{"compound": "Cr₄AgZnS₈", "space_group": "No. 119", "system": "neutral Ag on the Cr site, 28-site supercell", "method": "PBEsol+DMFT", "largest persistent d-electron local moment in the paramagnet [Bohr magnetons]": 3.043, "maximum equal-time d-shell moment [Bohr magnetons]": 3.277}
{"compound": "BaSr₂CaSb₂O", "space_group": "No. 107", "method": "r²SCAN", "calculated VBM–CBM gap [eV]": 1.27}
{"compound": "Ca₃PtAl₃Sn₂", "system": "(10-10)-oriented film, film thickness ~12 Å, plane indexed on the ordered lattice", "method": "PBEsol", "vacuum work function [eV]": 3.32}
{"compound": "Co₇Pd", "space_group": "No. 187", "system": "neutral H at an interstitial site, 24-site supercell, μ_Co at the Co-rich limit", "method": "PET-OMat-S (machine-learned potential)", "formation energy E_f [eV]": 0.06}